crystal; case; functional; remark; result
PH3 on Rh(211); -; detailed balance with unit sticking on rev-vdW-DF2; this method missed its lab check on binding energies; "desorption rate constant at 200 °C, log10(k/s⁻¹) -2.0; desorption rate constant at 300 °C, log10(k/s⁻¹) 1.0; desorption rate constant at 400 °C, log10(k/s⁻¹) 3.0"
polar orthorhombic Pca2₁ ZrO2 with Al on an Zr site paired with a vacant O site at the 180° domain wall on (100); with the tetragonal pattern reversed and the polar layers in register, charge +1, defect at (0, 0, 0) and (-0.25, -0.25, 0.25) of the non-polar parent's cell, 3-fold O site, one defect per 51 Å² of wall, wall moving with oxygen crossing the cation plane; r²SCAN+rVV10; not checked against measurements; domain-wall propagation barrier in the absence of the defect, at equal wall area 0.077 eV
amorphous In-Zn oxide (In:Zn = 1:3); "Zn atom (bonded to 4 O; 3.80 Å from the defect) at interstitial H (charge +1; as a hydroxyl; nearest metals Zn at 2.5 Å, Zn at 2.5 Å, Zn at 2.6 Å, Zn at 2.6 Å and Zn at 2.6 Å)"; HSE06 on r²SCAN geometries; "such values missed their lab check; a learned potential made the glass; includes a lasting rearrangement of the glass"; ⁶⁷Zn quadrupole coupling C_Q (eQV_zz/h) -10.3 MHz
amorphous mixed oxide of indium, gallium and zinc in the atomic proportions 3:1:2; "In atom (bonded to 5 O; to 6 O without the defect; 2.48 Å from the defect) at an O vacancy holding two H (charge +2; as one H on metal and a hydroxyl; the missing O was bonded to 2 In and 1 Ga; nearest metals In at 2.1 Å, In at 2.4 Å, Ga at 2.4 Å, Ga at 3.2 Å and Zn at 3.5 Å)"; HSE06 on r²SCAN geometries; "such values missed their lab check, which had only other elements; a learned potential made the glass; the sign means little, as η is near 1"; indium-115 quadrupolar coupling C_Q -272 MHz
atomic H adsorbed on Ru/Si-terminated CsCl-type RuSi(110); -; rev-vdW-DF2; -; minimum adsorbate–surface H–Ru distance 1.64 Å
bare Cu(111); "reaction Hf(NMe2)4 → C8H23HfN4* + H* (by C-H scission; Hf(NMe2)4 = tetrakis(dimethylamido)hafnium) at a full inhibitor layer of (dimethylamino)dimethyl(octyl)silane (bound by SiMe2(nOct)(NMe2) → SiC12H28N* + ½ H2; 1.3 per nm²), 1.48 nm² cell"; r²SCAN+rVV10; "not checked against measurements; an unconfirmed saddle; the inhibitors move aside, over an unknown barrier"; "TS energy relative to separated reactants 0.54 eV; activation energy E_a referenced to the adsorbed state 1.29 eV"
one Ru adatom at the triangular-microfaceted B step of the Ni(111) surface; -; r²SCAN+rVV10; the adatom is metastable, as it's lower once it enters or rearranges the surface; adsorption energy difference between the foot of the step and the terrace (step minus terrace, negative if the step is favored) -1.055 eV
single gas-phase pair of neutral Sb atoms; lowest electronic state found, spin-unrestricted; scalar-relativistic r²SCAN; -; "net unpaired electron count at an internuclear distance of 1.4 Å 0.00; net unpaired electron count at an internuclear distance of 1.5 Å 0.00; net unpaired electron count at an internuclear distance of 1.6 Å 0.00; net unpaired electron count at an internuclear distance of 1.8 Å 0.00; net unpaired electron count at an internuclear distance of 2 Å 0.00; net unpaired electron count at an internuclear distance of 2.2 Å 0.00"
Ge-I; S–O complex (S_Ge–O_i), at the measured lattice, charge 0, C1 symmetry, local vibrational mode: the highest of 4, an asymmetric Ge-O-Ge stretch; DFT-PBEsol; -; harmonic wavenumber for a supercell of 64 lattice sites with single-k-point sampling 787 cm-1
TiCl4 adsorbed on bare zinc-blende ZnS(110); coverage 0.82 per nm², intact; HSE06-D3//r²SCAN+rVV10; the same calculation in r2SCAN+rVV10 missed its lab check; E_ad (negative values indicate attraction to the surface) -1.07 eV
freestanding (100)-oriented Hf0.5Zr0.5O2 thin film 6 cation layers thick, cut from the ferroelectric orthorhombic Pca2_1 phase; polar axis c, Hf and Zr in alternate planes, at -1.5% biaxial strain, bare; r²SCAN+rVV10; not checked against measurements; "mean cation–anion bond length in cation layer 1 (numbered from the positively polarized face) 2.042 Å; mean cation–anion bond length in cation layer 2 (numbered from the positively polarized face) 2.105 Å; mean cation–anion bond length in cation layer 3 (numbered from the positively polarized face) 2.119 Å; mean cation–anion bond length in cation layer 4 (numbered from the positively polarized face) 2.119 Å; mean cation–anion bond length in cation layer 5 (numbered from the positively polarized face) 2.106 Å; mean cation–anion bond length in cation layer 6 (numbered from the positively polarized face) 2.040 Å"
free pair of neutral hydrogen and iron atoms; lowest electronic state found, head-on collision, by centre-of-mass energy; scalar-relativistic MP2; not checked against measurements; classical turning point at 3000 eV 0.0750 Å